Simulation summary

According to DFT-PBEsol, the (010) face of B2NAs (C2/m) (5.3 Å slab) has an electron affinity of 5.08 eV.

According to DFT (LDA), the (100) face of Hg4ZnTe5 (mercury zinc telluride) (I-4m2) (7.0 Å slab) has an electron affinity of 4.28 eV.

Experiment gives the (110) surface of GaAs (F-43m) an electron affinity of 4.07 eV (single crystal, (110) face, photoelectric threshold minus gap). According to HSE06@PBE, the (110) face of zinc blende gallium(III) arsenide (F-43m) (18.3 Å slab) has an electron affinity of 4.05 eV.

According to PBE+D3(BJ), a freestanding sheet of BiSbSeTe2 (R3m) (2L) (remark: doubtful) has an electron affinity of 4.56 eV.

At the DFT-PBEsol level, the (11-20) face of AgNaClBr (R3m) (8.1 Å slab) shows an electron affinity of 3.25 eV.

At the DFT (LDA) level, a freestanding sheet of Sb2Te2Se (remark: doubtful) shows an electron affinity of 4.58 eV.

At the revPBE level, the (010) face of Ga3As2Sb (Imm2) (12.3 Å slab) shows an electron affinity of 3.68 eV.

At the WC level, the (110) surface of Sc4AlN5 (C2/m) (8.8 Å film) shows an electron affinity of 2.55 eV.